Computed values

Task: estimate the vdW-DF-cx result for the (100) surface of Hf2TiN3 in C2/m (19.9 Å film) (remark: doubtful).
Answer: density of states within about 0.2 eV of the Fermi level 0.347 states/eV per atom

Task: estimate the PBE result for the (100) surface of Zr6CN5 in C2/m (4.9 Å film) (remark: doubtful: the k-mesh, or the interpolation on it, may be too coarse).
Answer: density of states within about 0.2 eV of the Fermi level 0.496 states/eV per atom